DFT results

hexagonal lanthanum oxide, complex formed by a vacancy on the O sublattice and a vacancy on the O sublattice (V_O–V_O), charge +1, spin 1/2, on the O site with 6 La at a mean 2.73 Å and the O site with 4 La at a mean 2.39 Å, about Cs symmetry, nucleus: La with 5 O at 2.32 to 2.77 Å, 4.09 Å from the atom with the most spin, mean of 2 alike by DFT-HSE06 (remark: hardly checked against measurements for such a metal; the orbital term is left out, and may be large; the isotropic part lacks core polarization) => smallest-magnitude principal value of the ¹³⁹La hyperfine tensor 19.4 MHz, principal ¹³⁹La hyperfine coupling of second-largest magnitude -42.8 MHz, largest-magnitude principal value of the HFC tensor A(¹³⁹La) -61.5 MHz